DFT results

Task: estimate the r2SCAN result for the (10-10) facet of NiAs-type TiSb (Sb-terminated, with 2 Ti beneath).
Answer: directionally averaged tensile surface stress 1.0 N/m

Task: estimate the r2SCAN result for the (100) facet of Hf2Al [I4/mcm] (Hf-terminated, with Al beneath).
Answer: directionally averaged tensile surface stress -0.9 N/m

Q: What does r2SCAN give for the (10-10) facet of Nd3BeCrS7 [P63] (Nd-terminated, with S, S and BeS beneath) (remark: 4f levels left out)?
A: The directionally averaged tensile surface stress is 0.4 N/m.

Task: estimate the r2SCAN result for the (001) facet of TmNiGa2 [Cmcm] (Ga-terminated, with TmNi beneath).
Answer: directionally averaged tensile surface stress 1.6 N/m

Q: What does r2SCAN give for the (010) facet of HoCrB4 [Pbam] (terminated by 2 B, with Ho beneath)?
A: The directionally averaged tensile surface stress is 0.2 N/m.

Q: What does r2SCAN give for the (100) surface of Gd2Mo2C3 [C2/m] (ending in half a plane of C over Gd)?
A: The directionally averaged tensile surface stress is 0.0 N/m.

Task: estimate the r2SCAN result for the (111) facet of Mn23C6 [Fm-3m] (terminated by 3 Mn, with 3 Mn and 2 C beneath).
Answer: directionally averaged tensile surface stress 0.7 N/m

Task: estimate the r2SCAN+rVV10 result for the (100) facet of C12H8Hg2I4N6 [P-1] (I-terminated, with H, CH, CH, C, N and Hg beneath).
Answer: directionally averaged tensile surface stress 0.0 N/m